Q: What does r²SCAN give for B2CoFeRe2 (Pmc2_1, no. 26) (spin-paired calculation)?
A: The enthalpy of formation is -0.17 eV atom⁻¹.

Q: What does HSE give for Li7N2F (C2)?
A: The calculated minimum direct energy gap is 2.02 eV, the theoretical density is 1.50 g cm⁻³ and the E_compound − E_competing phases is 57 meV/atom.